crystal, space group, method, remark, mean electron effective mass [electron masses]
RbTlIn2Cl4, P2/m, optB88-vdW, doubtful, 0.41